Task: estimate the r2SCAN+rVV10 result for the lithium calcium cerium bromide Li2CaCeBr8 [P-1, #2].
Answer: energy separation ΔE to the next valence band 0.03 eV

Q: What does DFT-r2SCAN give for alpha-ThP2O7?
A: The energy separation ΔE to the next valence band is 0.00 eV.

Q: What does DFT-r2SCAN give for La3NbO4S3 [Pna21, #33]?
A: The energy separation ΔE to the next valence band is 0.00 eV.

Q: What does DFT-r2SCAN give for the nickel platinum sulfide NiPt2S4 [Fd-3m, #227]?
A: The energy separation ΔE to the next valence band is 0.00 eV.

Task: estimate the DFT-r2SCAN result for TlRe6Se8Cl3 [P-1, #2].
Answer: energy separation ΔE to the next valence band 0.01 eV

Q: What does r2SCAN+rVV10 give for La2CBr2 [R-3m, #166]?
A: The energy separation ΔE to the next valence band is 0.13 eV.

Task: estimate the DFT-r2SCAN result for the sodium barium vanadium oxide NaBaVO4 [Cmcm, #63].
Answer: energy separation ΔE to the next valence band 0.13 eV

Q: What does r2SCAN+rVV10 give for C12H26O2 [P21/c, #14]?
A: The energy separation ΔE to the next valence band is 0.00 eV.

Q: What does r2SCAN+rVV10 give for the cesium tungsten selenide Cs2WSe4 [Pnma, #62]?
A: The energy separation ΔE to the next valence band is 0.00 eV.

Q: What does DFT-r2SCAN give for CsAu(IO3)4 [C2, #5]?
A: The energy separation ΔE to the next valence band is 0.01 eV.

Q: What does r2SCAN+rVV10 give for TlHCl2 [I4/mcm, #140]?
A: The energy separation ΔE to the next valence band is 0.48 eV.

Task: estimate the r2SCAN+rVV10 result for the barium bismuth arsenide Ba6Bi3As [P21/c, #14].
Answer: energy separation ΔE to the next valence band 0.00 eV

Q: What does r2SCAN+rVV10 give for C20H20I2N8 [P-1]?
A: The energy separation ΔE to the next valence band is 0.03 eV.

Q: What does DFT-r2SCAN give for the cesium rhodium sulfide CsRh3S5 [C2/m, #12]?
A: The energy separation ΔE to the next valence band is 0.14 eV.

Task: estimate the DFT-r2SCAN result for wurtzite AlAs.
Answer: energy separation ΔE to the next valence band 0.00 eV

Q: What does r2SCAN+rVV10 give for the yttrium indium sulfide YInS2 [R3m, #160]?
A: The energy separation ΔE to the next valence band is 1.33 eV.

Q: What does DFT-r2SCAN give for Cs3Ga4Al5 [I-4m2]?
A: The energy separation ΔE to the next valence band is 0.37 eV.

Q: What does DFT-r2SCAN give for Zn2SnGeAs4 [I-4, #82]?
A: The energy separation ΔE to the next valence band is 0.00 eV.

Task: estimate the r2SCAN+rVV10 result for BaCaSbI [R-3m, #166].
Answer: energy separation ΔE to the next valence band 0.00 eV

Q: What does r2SCAN+rVV10 give for C15H22O [P21, #4]?
A: The energy separation ΔE to the next valence band is 0.00 eV.

Task: estimate the r2SCAN+rVV10 result for CaCl2·H2O [Pnma].
Answer: energy separation ΔE to the next valence band 0.03 eV

Q: What does DFT-r2SCAN give for CsCOF3 [P21/c, #14]?
A: The energy separation ΔE to the next valence band is 0.00 eV.

Task: estimate the r2SCAN+rVV10 result for AlAs3S5Cl4 [P21/m, #11].
Answer: energy separation ΔE to the next valence band 0.00 eV

Q: What does r2SCAN+rVV10 give for C3H7NO2S [P212121]?
A: The energy separation ΔE to the next valence band is 0.00 eV.

Task: estimate the r2SCAN+rVV10 result for the rubidium lithium samarium sulfide RbLiSm2S4 [Cmcm, #63].
Answer: energy separation ΔE to the next valence band 0.00 eV

Q: What does r2SCAN+rVV10 give for the rubidium cadmium arsenide Rb2Cd5As4 [Cmcm, #63]?
A: The energy separation ΔE to the next valence band is 0.00 eV.

Q: What does r2SCAN+rVV10 give for the rubidium calcium erbium bromide RbCaErBr6 [P-31c, #163]?
A: The energy separation ΔE to the next valence band is 0.00 eV.

Q: What does DFT-r2SCAN give for the rubidium aluminum fluoride RbAlF4 [Pmmn, #59]?
A: The energy separation ΔE to the next valence band is 0.00 eV.

Task: estimate the r2SCAN+rVV10 result for the cesium palladium iodide Cs2PdI6 [I4/mmm, #139].
Answer: energy separation ΔE to the next valence band 0.00 eV

Task: estimate the DFT-r2SCAN result for the lithium rhodium niobium oxide Li4RhNbO6 [C2, #5].
Answer: energy separation ΔE to the next valence band 0.12 eV

Task: estimate the DFT-r2SCAN result for MgInAlO4 [P4122].
Answer: energy separation ΔE to the next valence band 0.00 eV

Q: What does r2SCAN+rVV10 give for C10H6O2S2 [P21/c]?
A: The energy separation ΔE to the next valence band is 0.00 eV.